{"formula": "a-InGaZnO4 model prepared by cooling at 270 K/ps", "case": "O atom (bonded to 2 In and 2 Ga; 3.15 Å from the defect) at interstitial H (charge -1; as a hydroxyl; nearest metals Zn at 2.6 Å, In at 2.6 Å, In at 2.7 Å, Ga at 3.0 Å and In at 3.4 Å)", "xc": "r²SCAN", "remark": "not checked against measurements; a learned potential made the glass; metals trap two of the electrons, and in HSE06 such forms are almost never as stable as charge +1; without the cell's charged background, about 0.2 eV higher per unit of positive charge; with the core hole its sign may differ", "initial-state ΔBE(O 1s) vs. the O mean in the defect-free film [eV]": 0.40, "initial-state ΔBE(O 1s) vs. the same atom without the defect [eV]": -0.05}